{"formula": "BaCuScTeS2", "sg": "Cmcm, no. 63", "xc": "HSE06", "theoretical Eg (direct) [eV]": 1.06, "theoretical band gap with SOC [eV]": 0.90, "theoretical minimum direct band gap with spin-orbit coupling [eV]": 0.98}
{"formula": "ZnC4N4H2S6", "sg": "Pbcn", "xc": "r2SCAN+rVV10", "mean Bader charge on zinc atoms [e]": 0.96, "mean Bader charge on carbon atoms [e]": 0.22, "mean Bader charge on nitrogen atoms [e]": -0.78, "mean Bader charge on hydrogen atoms [e]": 0.50, "mean Bader charge on sulfur atoms [e]": 0.05}
{"formula": "Na3NiCr3S8", "sg": "R-3m, no. 166", "xc": "r2SCAN shifted to the HSE06 gap", "theoretical absorption threshold measured from the band-gap energy [eV]": 0.31, "E_onset (direct absorption, α = 10/μm) [eV]": 1.62, "589 nm absorption coefficient due to k-conserving transitions [per μm]": 17, "η_max of an ideal 0.5 μm thick solar cell (direct transitions only) [%]": 22.9}
{"formula": "Ba2Pt3SnO12", "sg": "Cm, no. 8", "xc": "r2SCAN", "density of states at the Fermi level [per eV per atom]": 0.26}
{"formula": "Sr10Si10O", "sg": "Immm, no. 71", "xc": "r2SCAN", "Sr 4d partial density of states at the Fermi level per eV per Sr atom": 0.31, "Si 3p partial density of states at the Fermi level per eV per Si atom": 0.21, "O 2p partial density of states at the Fermi level per eV per O atom": 0.023}
{"formula": "SrAg2ZnSn", "sg": "Imm2", "xc": "r2SCAN", "incompressibility [GPa]": 59}
{"formula": "C5H4CuN3O", "sg": "Pnma, no. 62", "xc": "r2SCAN+rVV10", "elastic stiffness constant C11 [GPa]": 25.8, "elastic stiffness constant C12 [GPa]": 14.1, "elastic stiffness constant C13 [GPa]": 15.1, "elastic stiffness constant C22 [GPa]": 30.1, "elastic stiffness constant C23 [GPa]": 21.3, "elastic stiffness constant C33 [GPa]": 31.6}
{"formula": "Cr2Pd8As", "sg": "Immm, no. 71", "xc": "r2SCAN", "largest sphere-integrated spin magnetisation [Bohr magnetons]": 3.43}
{"formula": "CdZnAsBr", "sg": "R3m, no. 160", "xc": "r2SCAN+rVV10", "per-atom electron population of the occupied As(4p) states": 4.5, "As 4p-band center vs. EF (occupied states) [eV]": -2.58, "per-atom electron population of the occupied Br(4p) states": 5.6, "Br 4p-band center vs. EF (occupied states) [eV]": -4.76}
{"formula": "SrBiCuS3", "sg": "Cmcm, no. 63", "xc": "r2SCAN shifted to the HSE06 gap", "E_onset (direct absorption, α = 10/μm) [eV]": 2.73, "589 nm absorption coefficient due to k-conserving transitions [per μm]": 0.00}
{"formula": "Gd6NpO12", "sg": "R-3, no. 148", "xc": "r2SCAN", "electron density-of-states effective mass [m_e]": 22, "300 K effective density of conduction-band states NC [cm⁻³]": 2.6e+21, "CB1–CB2 separation within the CBM spin channel [eV]": 0.00, "energy offset to the CBM of the other spin channel [eV]": 0.09, "density of states effective mass of holes [m_e]": 17, "valence band effective density of states Nv at 300 K [cm⁻³]": 1.8e+21}
{"formula": "C14H12N2O4SZn", "sg": "P-1, no. 2", "xc": "r2SCAN+rVV10 shifted to the HSE06 gap", "refractive index n (λ → ∞)": 1.86, "optical permittivity ε_opt": 3.48, "n at 589 nm": 1.95, "birefringence Δn at long wavelengths": 0.486, "birefringence at a wavelength of 589 nm": 0.599, "V-number": 13}